First-principles data

Crystal	Symmetry	Functional	Calculated band gap [eV]
Rh₆TaW	P6̄m2, hexagonal	DFT-HSE06	0.00